DFT results

Calculations on the reaction Hf(NO3)4 → HfN4O12* (with its ring open) at a full inhibitor layer of aniline (bound by aniline → C6H6N* + ½ H2; 2.7 per nm²) on clean (110) facet of W (1.48 nm² cell) with r²SCAN+rVV10 (remark: not checked against measurements; the inhibitors move aside, over an unknown barrier) yield a ΔEr for forming the adsorbed products from the non-interacting reactants of -5.05 eV.
Calculations on the reaction O-[C4H12NSi]* + Hf(OiPr)4 → O-Hf(OiPr)3* + [C4H12NSi]OiPr (Hf(OiPr)4 = tetraisopropoxohafnium) at a full inhibitor layer of bis(dimethylamino)dimethylsilane (bound by SiMe2(NMe2)2 + H* → SiC4H12N* + C2H7N; 1.7 per nm²), less one molecule per cell, on amorphous HfO2 with 6.7 OH per nm² (1.19 nm² cell, gas at 10 Pa) with transition-state theory on r²SCAN+rVV10 (remark: not checked against measurements; crowded by its periodic images; one patch of a glass that a learned potential made; with estimated vibrations) yield a log10 of the net rate per site in s⁻¹ at 150 °C, ignoring competing reactions of -5.4, a log10 of the net rate per site in s⁻¹ at 250 °C, ignoring competing reactions of -4.2 and a log10 of the net rate per site in s⁻¹ at 350 °C, ignoring competing reactions of -4.6.
With rev-vdW-DF2//r²SCAN+rVV10, we obtain for the reaction Ru(CO)3(dmbd·H)* + H2 → Ru(CO)2(dmbd·H)(H2)* + CO on TiN(111), with a full layer of O in the places of the next N, and H on one O in three, carrying the product of O-H* + Ru(dmbd)(CO)3 → O-Ru(CO)3(dmbd·H)* (0.93 nm² cell) (remark: not checked against measurements; includes a rearrangement of the surface) an energy barrier with respect to the adsorbed state of 0.71 eV.
Calculations on the reaction O-H* + Ta(NtBu)(NMe2)3 → O-Ta(NtBu)(NMe2)2* + HNMe2 (Ta(NtBu)(NMe2)3 = (tert-butylimido)tris(dimethylamido)tantalum) at a full inhibitor layer of (dimethylamino)trimethylsilane (bound by SiMe3(NMe2) + H* → SiC3H9* + C2H7N; 2.8 per nm²), less one molecule per cell, on amorphous SiO2 with 4.1 OH/nm² (1.45 nm² cell, gas at 10 Pa) with transition-state theory on ωB97M-V//r²SCAN+rVV10 (remark: not checked against measurements; includes a rearrangement of the surface; one patch of a glass that a learned potential made; the slab has a lower form; with estimated vibrations) yield a log10 of the reverse rate constant in s⁻¹ at 250 °C of 4.3 and a log10 of the reaction probability per surface collision at 250 °C of -0.5.
Calculations on bis(ethylcyclopentadienyl)ruthenium adsorbed on a full inhibitor layer of octylphosphonic acid (bound by OctPO3H2 + NH2* → PC8H18O3* + NH3; 4.3 per nm²) on amorphous Si3N4 with 4.3 NH2 and 4.3 NH per 100 Å² of surface (1.16 nm² cell) with HSE06-D3(BJ)//r²SCAN+rVV10 (remark: not checked against measurements; one patch of a glass that a learned potential made; the slab has a lower form) yield a molecular adsorption energy (negative if bound) of -0.60 eV.
Calculations on the reaction [C6H6N]* + SiH3(NSi2H6) → NSi2H6* + [C6H6N]SiH3 at a full inhibitor layer of aniline (bound by aniline → C6H6N* + ½ H2; 5.4 per nm²), less one molecule per cell, on bare Cu(111) (1.48 nm² cell) with rev-vdW-DF2//r²SCAN+rVV10 (remark: not checked against measurements; a higher saddle may lie on the way; the top may be a constrained point on the way into the layer) yield a transition-state level, with the zero of energy at the separated reactants of 1.97 eV.
With r²SCAN+rVV10, we obtain for the reaction Ru(EtCp)2 → C14H17Ru* + H* (by C-H scission, with the H going to the surface's O; Ru(EtCp)2 = bis(ethylcyclopentadienyl)ruthenium) at a full inhibitor layer of aniline (bound by aniline → C6H6N* + ½ H2; 4.0 per nm²), less one molecule per cell, on (2×2) oxygen-covered Ru(0001) surface (¼ ML in threefold hcp sites) (1.76 nm² cell) (remark: not checked against measurements) a ΔEr for forming the adsorbed products from the non-interacting reactants of -0.06 eV.
With HSE06-D3(BJ)//r²SCAN+rVV10, we obtain for the reaction [C2H5O]* + HfCl4 → Cl* + [C2H5O]HfCl3 at a full inhibitor layer of ethanol (bound by EtOH + OH* → C2H5O* + H2O; 3.4 per nm²) on amorphous MoO3 slab with a surface OH density of 4.1 per nm², modeling the native oxide on molybdenum (1.46 nm² cell) (remark: not checked against measurements; from a constrained structure, not a true saddle; one patch of a glass that a learned potential made) a transition-state level, with the zero of energy at the separated reactants of -0.65 eV and an energy barrier with respect to the adsorbed state of 1.01 eV.
Calculations on the reaction MoCl5 → MoCl4* + Cl* at a full inhibitor layer of (dimethylamino)dimethyl(3,3,3-trifluoropropyl)silane (bound by SiMe2(C2H4CF3)(NMe2) + H* → SiC5H10F3* + C2H7N; 1.8 per nm²) on amorphous Al2O3 with 7.2 OH/nm² (1.11 nm² cell, gas at 10 Pa) with transition-state theory on rev-vdW-DF2//r²SCAN+rVV10 (remark: not checked against measurements; a product has no bond to the surface, and might desorb; a surface atom is drawn up, over an unknown barrier; an unconfirmed saddle; one patch of a glass that a learned potential made; other bonds change too; the slab has a lower form; with estimated vibrations) yield a log10 of the reverse rate constant in s⁻¹ at 400 °C of 0.0.
Calculations on the reaction [C8H17O3P]H* + MoCl5 → [C8H17O3P]MoCl4* + HCl at a full inhibitor layer of octylphosphonic acid (bound by OctPO3H2 → PC8H18O3* + ½ H2; 5.9 per nm²), less one molecule per cell, on clean (110) facet of Mo (1.54 nm² cell, gas at 10 Pa) with transition-state theory on r²SCAN+rVV10 (remark: not checked against measurements; a higher saddle may lie on the way; each molecule is taken to wait as the bound ion; from a constrained structure, not a true saddle; the adsorbed precursor is ionized, so this holds only at about one per cell; the reference layer relaxed to a lower form; with estimated vibrations) yield a log10 of the net rate per site in s⁻¹ at 250 °C, ignoring competing reactions of 0.4, a log10 of the net rate per site in s⁻¹ at 400 °C, ignoring competing reactions of 1.7 and a log10 of the net rate per site in s⁻¹ at 550 °C, ignoring competing reactions of 1.5.